Calculated properties

Crystal & Space group & Case & Functional & Remark & Result \\
\hline
Ti7V2Sn2C8 & P-3m1 & face: (0 1 7) & r2SCAN & - & share of the equilibrium shape on {017} 50 % \\
wurtz-stannite Li2CdGeO4 & - & - & r2SCAN & - & net magnetic moment 0.00 μB/atom \\
Ta7BS2 & I4/mmm & - & r²SCAN+rVV10 & - & shear modulus 74 GPa; Young's modulus 182 GPa \\
Ni5Zn3GaAs & Cm & - & r²SCAN+rVV10 & - & volume 11.8 Å³/atom \\
Ac2Be2O5 & C2/c & - & HSE06 & - & theoretical band gap 5.82 eV \\
ScAlGe3O9 & P-1 & neutral missing O atom (v_O), oxygen-rich environment & r2SCAN & - & formation energy 4.73 eV \\
Mg2Se3S & R-3 & - & SCAN & - & volume 21.5 Å³/atom \\
Ba2CdZnTe4 & I-42m & (101) surface & r²SCAN+rVV10 & - & surface energy 0.47 J/m2 \\
Sn3Ta7O20 & C2/c & - & PBEsol & - & density 8.27 g/cm³; energy above competing phases 59 meV/atom; states at Fermi level 0.25 per eV per atom \\
BiB3O6 & Pca21 & - & a calculation of effective masses (r²SCAN on HSE06's structure, without spin-orbit coupling) & or more & hole mass in the heaviest direction 50 mₑ \\
SbO(AsO4) & P212121 & - & r²SCAN+rVV10 & - & mean electron effective mass 0.44 m_e \\
LaW2O7 & I4/mmm & (001)-oriented surface & r2SCAN & on (001), next to O and W & barrier to splitting gaseous H2 in r2SCAN 1.89 eV; transition-state energy for splitting H2 in r2SCAN 1.89 eV \\
Mg2BeZn3P4 & P-3m1 & (0001)-oriented surface & the study of adsorption in HSE06 (starting from r²SCAN's structures) & - & adsorption energy of NH3 by HSE06 -0.96 eV \\
Sc4HfN5 & I4/mmm & - & r2SCAN & - & bulk modulus 227 GPa \\
Hf12ZrN7 & R-3 & - & r2SCAN & - & bulk modulus 187 GPa \\
KCa2Nb3O10 & P21/m & - & r2SCAN & - & net magnetic moment 0.00 μB/atom \\